DFT results

Crystal & Space group & Theory & Remark & Magnetization M [μB per atom] \\
\hline
triclinic Li$_{12}$BiFe$_{4}$O$_{3}$(HPO$_{4}$)$_{3}$(PO$_{4}$)$_{4}$(OH) & P1, triclinic & r2SCAN+U & the magnetic order is undecided & 0.00 \\
FeTaTe3 & P21/m & r2SCAN+rVV10 & - & 0.00 \\
Ba2ScIrO6 & Fm-3m & r2SCAN & - & 0.20 \\
akimotoite (MgSiO$_{3}$) & R-3, rhombohedral & r2SCAN & - & 0.00 \\
monoclinic Hg$_{8}$Cd$_{3}$WTe$_{8}$S$_{4}$ & Cm, monoclinic & r2SCAN & - & 0.00 \\
triclinic In$_{24}$VSi$_{11}$S$_{36}$ & P1, triclinic & r2SCAN+rVV10 & the magnetic order is undecided & 0.01 \\
monoclinic InTeSe & C2/m, monoclinic & r2SCAN+rVV10 & - & 0.00 \\
rhombohedral Mg$_{3}$In$_{2}$S$_{6}$ & R3, rhombohedral & r2SCAN+rVV10 & - & 0.00 \\
orthorhombic CdBe$_{2}$S$_{3}$ & Fdd2, orthorhombic & r2SCAN+rVV10 & - & 0.00 \\
GaS2 & C2/m & r2SCAN+rVV10 & - & 0.00 \\
CaYBiSe4 & Pnma & HSE06 & - & 0.00 \\
monoclinic Ca$_{2}$TaN$_{3}$ & C2/c, monoclinic & r2SCAN & - & 0.00 \\